First-principles data

DFT (r2SCAN) run on ordered Cs₀.₁₂₅Rb₀.₈₇₅Au (space group No. 166) finished: net magnetization = 0.00 μ_B/atom
DFT (r2SCAN) run on Mn7C (space group Cmmm) (remark: the magnetic order is undecided) finished: net magnetization = 0.00 μ_B/atom
DFT (r2SCAN) run on ordered Cd₀.₄Zn₀.₆O (space group No. 123) finished: net magnetization = 0.00 μ_B/atom
DFT (r2SCAN) run on Lu₂RuO₅ (space group No. 14) finished: net magnetization = 0.00 μ_B/atom
r2SCAN+rVV10 run on FeBi (space group No. 2) (remark: the magnetic order is undecided) finished: net magnetization = 1.33 μ_B/atom
r2SCAN+U run on CsFe(O2)2 (space group I41/a) finished: net magnetization = 0.00 μ_B/atom
DFT (r2SCAN) run on Nb₄V₁₂SiB₉ (space group No. 124) finished: net magnetization = 0.00 μ_B/atom
r2SCAN+D4 run on ordered LiHg₀.₅Cd₀.₅Bi (space group No. 11) finished: net magnetization = 0.00 μ_B/atom
MS2 run on HfTaNb₂S₂ (space group No. 99) finished: net magnetization = 0.00 μ_B/atom
DFT (r2SCAN) run on Ca3ZrO5 (space group Pmc21) finished: net magnetization = 0.00 μ_B/atom
r2SCAN+rVV10 run on Mn₃CoP₃ (space group No. 36) finished: net magnetization = 0.00 μ_B/atom
DFT (r2SCAN) run on Gd₂IrO₅ (space group No. 4) finished: net magnetization = 0.00 μ_B/atom
r2SCAN+rVV10 run on CsSrSb (space group No. 129) finished: net magnetization = 0.00 μ_B/atom
r2SCAN+rVV10 run on Al₂Te₂S (space group No. 76) finished: net magnetization = 0.00 μ_B/atom
r2SCAN+U run on Ni₂BO₄ (space group No. 62) finished: net magnetization = 0.43 μ_B/atom
DFT (r2SCAN) run on ScIn2S4 (space group Imma) finished: net magnetization = 0.00 μ_B/atom
r2SCAN+U run on ordered CoIn₀.₅Al₀.₅O₃ (space group No. 2) finished: net magnetization = 0.00 μ_B/atom
DFT (r2SCAN) run on Ba₂PtSiO₆ (space group No. 4) finished: net magnetization = 0.00 μ_B/atom
DFT (r2SCAN) run on Sr4ON2 (space group P2/m) finished: net magnetization = 0.01 μ_B/atom
r2SCAN+rVV10 run on Ga₃MoO₆ (space group No. 164) finished: net magnetization = 0.00 μ_B/atom
DFT (r2SCAN) run on Ga₇C (space group No. 14) finished: net magnetization = 0.00 μ_B/atom
DFT (r2SCAN) run on Sr₃ZnPb₂Sn (space group No. 44) finished: net magnetization = 0.00 μ_B/atom
DFT (r2SCAN) run on Ba₅PbNb₂S₁₀ (space group No. 42) (remark: the magnetic order is undecided) finished: net magnetization = 0.00 μ_B/atom
r2SCAN+rVV10 run on FeHfNS₂ (space group No. 166) finished: net magnetization = 0.00 μ_B/atom